Calculated properties

HSE06-D3(BJ)//r2SCAN+rVV10 gives the reaction [C5H7O2]* + MoO2Cl2 → Cl* + [C5H7O2]MoO2Cl at a full inhibitor layer of acetylacetone (enol) (bound by Hacac + NH2* → C5H7O2* + NH3; 3.4 per nm²) on amorphous Si3N4 with surface densities of 4.3 NH2 and 4.3 NH per nm² (1.16 nm² supercell) (remark: not checked against measurements; a higher saddle may lie on the way; its edge-sharing tetrahedra may be unusually reactive; one patch of a glass that a learned potential made; the slab has a lower form) a transition-state level, with the zero of energy at the separated reactants of 2.56 eV and an activation barrier relative to the adsorbed state of 3.56 eV. optB88-vdW//rev-vdW-DF2 predicts that the reaction CCHCHCCHC(C)O* → CCHCHCCHCC* + O* on Rh(211) (remark: the same calculation in rev-vdW-DF2 missed its lab check) has an activation energy from the adsorbed reactant of 0.87 eV.